Calculated properties

ωB97M-V//ωB97X-D3(BJ) run on gaseous MnI2⁻, anion of: manganese diiodide finished: ground-state 2S + 1 value = 5
ωB97M-V//PBE0-D3(BJ) run on gaseous Ag(OEt) finished: spin multiplicity of the lowest-energy spin state = 1
ωB97M-V/SMD//B3LYP-D4 with no outer waters run on triply charged cation [Cr(NH3)6]³⁺ in water, octahedral, quartet finished: Wiberg bond order of the Cr–NH3 bond = 0.37
r2SCAN+rVV10 run on freestanding ZrO2 membrane with (100) faces and 6 cation layers, derived from the monoclinic P21/c polymorph, with 1 H2O taken up on each face per 28 Å² cell (remark: not checked against measurements) finished: average nearest-neighbour bond length in cation plane 1 counted inwards from the surface (mean of upper and lower faces) = 2.120 angstrom, average nearest-neighbour bond length in cation plane 2 counted inwards from the surface (mean of upper and lower faces) = 2.142 angstrom, average nearest-neighbour bond length in cation plane 3 counted inwards from the surface (mean of upper and lower faces) = 2.143 angstrom
r²SCAN run on Pt(111) without adsorbates, one impact of a neutral 4 eV Xe atom, incident at 45° from the normal, on a line that passes 0.94 Å from Pt at the top and 1.90 Å from Pt at the top, slab at 0 K, at the moment of the greatest force on the projectile (remark: not checked against measurements; one trajectory, not a mean) finished: PE vs. resting slab + distant projectile = 1.14 eV
PBE0-D3(BJ)//ωB97X-D3(BJ) run on O atom elimination from TaO2H upon gas-phase electron capture to leave the Ta(O)H⁻ anion (remark: not checked against measurements) finished: thermochemical threshold E_th(0 K) = 5.80 eV
r2SCAN+rVV10 run on Si(nPr)(OMe)3 adsorbed on α-cristobalite SiO2(101) with 2.4 OSiMe3 and 2.4 OH per nm², coverage 0.61 per nm², intact (remark: not checked against measurements; distant slab atoms move, so it may depend on the cell's size; one of several forms of this termination) finished: adsorption energy, negative when adsorption is favourable = -0.79 eV
PBEsol ΔSCF on r2SCAN+rVV10 geometries run on Si0.5Ge0.5(100)-(2×1):H with one H per dimer atom, C atom (in C3H7O; bonded to 3 H and C; one of 2 alike) of reacted acetone (turned into C3H7O (with H from the slab, on Si)), coverage 0.82 per nm² (remark: one random arrangement of the alloy; other products may be lower) finished: BE(C 1s) relative to E_vac of the surface prior to adsorption (single-line experimental calibration) = 289.36 eV
HSE06 run on wurtzite AlN, Gd_Al defect finished: d_min(Gd–N), q = +1 = 2.17 angstrom, gadolinium displacement from the lattice site in the +1 charge state = 0.17 angstrom, d_min(Gd–N), q = 0 = 2.19 angstrom, gadolinium displacement from the lattice site in the 0 charge state = 0.05 angstrom
ωB97M-V//ωB97X-D3(BJ) run on gas-phase electron-impact dissociative ionization W(CF3)F5 + e⁻ → CF3⁺ + WF5 + 2e⁻ (remark: not checked against measurements) finished: thermochemical threshold E_th(0 K) = 10.61 eV
RPBE run on Si (space group Fd-3m), ordered substitutional alloy with Ga occupying 1/16 of the Si sites, neutral Si15Ga cell of symmetry F-43m, in shear on (111) along [11-2], other stresses relaxed (remark: not checked against measurements; earlier instabilities weren't tested) finished: τ_ideal (true shear stress, first peak) = 7.03 GPa, engineering shear strain at peak shear stress = 31.5 %, relative change in theoretical shear strength compared with the undoped material = -10.0 %
HISS run on O_i in a-InGaZnO4, at a site where it rests at charge 0 as a peroxide ion, with O bonded to Ga at 2.04 Å, Zn at 2.16 Å, In at 2.27 Å, and O bonded to Ga at 2.06 Å, Ga at 2.15 Å, In at 2.42 Å (remark: a learned potential made the glass; not checked against measurements, and a related check on crystals missed; a single hole may be bound too weakly; one site in one model) finished: effective correlation energy U_eff = -0.95 eV
r2SCAN-D4//ωB97X-D3(BJ) run on intermediate of the gas-phase silylation Ir(acac)(cod) + SiH4 → Ir(SiH3)(cod) + Hacac, singlet, whose only reacting bonds are the old Ir-O and the new Ir-Si; Hacac: acetylacetone (enol), acac: acetylacetonate, cod: 1,5-cyclooctadiene (remark: not checked against measurements) finished: enthalpy relative to the separated reactants at 298 K = -34.8 kJ mol⁻¹
r2SCAN+rVV10//rev-vdW-DF2 run on TiAl3 (space group I4/mmm), (103) face, outer planes as cut: Al/Ti/Al/Al at depths of 0.0/0.6/1.1/1.7 Å, axes: 3.8 × 3.8 × 8.6 Å (remark: not checked against measurements) finished: work function Φ = 4.23 eV
PBEsol on r2SCAN geometries run on Ta2N (space group P-31m), Ru on Ta's site (remark: not checked against measurements) finished: Ru impurity formation energy, referenced to bulk Ru and bulk Ta = 2.20 eV
r2SCAN+rVV10//rev-vdW-DF2 run on CH3C(CH2)CH3 adsorbed on Al-terminated RuAl(100) precovered with 1.9 tmm per nm², 1.07 nm² cell, tmm: trimethylenemethane (remark: the same calculation in rev-vdW-DF2 missed its lab check on clean surfaces) finished: surface binding energy of the adsorbate, E_b (negative if bound) = -0.60 eV, ΔE_ads relative to the clean surface (positive = weaker adsorption) = 0.06 eV